Simulation summary

Q: What does r2SCAN give for Y2ZrO5 in Cmcm (remark: without LO-TO splitting)?
A: The highest optical phonon frequency at Γ is 693 cm⁻¹.

Task: estimate the r2SCAN result for monoclinic PbGe9 in No. 8 (remark: without LO-TO splitting).
Answer: highest optical phonon frequency at Γ 283 cm⁻¹

Q: What does PET-OMat-S+D3(BJ) (machine-learned potential) give for rhombohedral AgCaSCl in No. 166 (remark: without LO-TO splitting)?
A: The highest optical phonon frequency at Γ is 296 cm⁻¹.

Task: estimate the PBEsol result for TaV2SiC4 in P3m1 (at 4.5 GPa) (remark: without LO-TO splitting).
Answer: highest optical phonon frequency at Γ 737 cm⁻¹

Task: estimate the LDA result for rhombohedral Hg3CdTe4 in No. 160 (pressure: 0.5 GPa) (remark: without LO-TO splitting).
Answer: highest optical phonon frequency at Γ 159 cm⁻¹

Task: estimate the r2SCAN result for tetragonal W3Ti in No. 123 (remark: without LO-TO splitting).
Answer: highest optical phonon frequency at Γ 304 cm⁻¹

Q: What does SevenNet-0 (machine-learned potential) give for trigonal ZrSi4C5 in No. 156 (remark: without LO-TO splitting)?
A: The highest optical phonon frequency at Γ is 854 cm⁻¹.

Q: What does HSE06 give for tetragonal InAgS2 (uniaxial strain ∥ [100]: +2%) (remark: without LO-TO splitting)?
A: The highest optical phonon frequency at Γ is 330 cm⁻¹.